melt-quenched amorphous InGaZnO4 (quench rate 270 K/ps), In atom (with a share of the trapped electrons; neighbours O at 2.11, 2.18 and 2.23 Å; nearest metal In at 2.80 Å; 3.6 Å from the defect) at interstitial H (charge -1; as a hydroxyl; nearest metals Ga at 2.3 Å, Ga at 2.8 Å, In at 3.3 Å, In at 3.3 Å and In at 3.6 Å) by LAK on r2SCAN geometries (remark: such values missed their lab check, which had only other elements; a learned potential made the glass; metals trap two of the electrons, and in HSE06 such forms are almost never as stable as charge +1) -> ¹¹⁵In NMR quadrupolar coupling parameter C_Q -304 MHz, EFG asymmetry parameter η 0.26